Computed values

When the (201) surface of TlHgSe [C2/m] is calculated with DFT-r2SCAN, the surface energy is 0.2 J/m2.